DFT results

Compound & Space group & Method & Result \\
\hline
La2BiO5 & C2 & r2SCAN shifted to the HSE06 gap & calculated offset of the absorption onset above the band gap 0.56 eV; direct absorption onset at α = 10 μm⁻¹ 2.89 eV; α at 589 nm (direct transitions only) 0.00 per μm; ideal solar cell efficiency η (thickness L = 0.5 μm, direct absorption) 8.6 % \\
Na2TlLaBr6 & R3 & r2SCAN+rVV10 & Bader partial charge averaged over Na sites 0.88 e; Bader partial charge averaged over Tl sites 0.71 e; Bader partial charge averaged over La sites 2.02 e; Bader partial charge averaged over Br sites -0.75 e \\
CaNi6Ga6 & Immm & r2SCAN & spectral extent of optical hyperbolicity 0.00 eV; interband ε_2 averaged over 800–2500 nm 40 \\
K2Ag2GeS4 & Fddd & r2SCAN & average Bader volume of K 21.9 Å³; average Bader volume of Ag 23.4 Å³; average Bader volume of Ge 12.9 Å³; average Bader volume of S 30.3 Å³ \\
Ba2Ag3InSn4 & P-4m2 & r2SCAN & DOS at the Fermi level 0.43 per eV per atom \\
LaAg3Al2 & P6/mmm & r2SCAN & DOS at the Fermi level 0.52 per eV per atom \\
ordered Ba0.5Sr0.25Ca0.25 & F-43m & r2SCAN & shear modulus G 6.7 GPa; elastic modulus 16.8 GPa; ν 0.25; density 2.98 g/cm^3; bulk modulus 11.1 GPa; Ranganathan–Ostoja-Starzewski anisotropy index 4.5 \\
MnRuSn4 & I4/mcm & r2SCAN & Mn-site V_zz -6.63 ×10²¹ V/m²; Mn-site field-gradient asymmetry parameter 0.00; magnitude of the Mn quadrupole coupling constant 52.9 MHz; highest Mn NQR frequency 15.9 MHz; Ru-site V_zz -0.65 ×10²¹ V/m²; Ru-site field-gradient asymmetry parameter 0.00 \\